[r2SCAN+rVV10] amorphous HfO2 with 6.7 OH groups/nm², surface O atom (bonded to 2 Hf, and to Ta of the adsorbate; 1.0 Å below the adsorbate-free surface's top heavy atom) beside the adsorbed product of the step O-H* + Ta(NtBu)(NEt2)3 → O-Ta(NtBu)(NEt2)2* + HNEt2, surface concentration Γ = 0.84 nm⁻² (remark: one small patch, and a learned potential made the glass; the product may have lower forms): shortest O–Hf bond length = 2.04 angstrom, length of the longest oxygen–hafnium bond = 2.11 angstrom, O(surface)-Ta(adsorbate) bond distance = 2.07 angstrom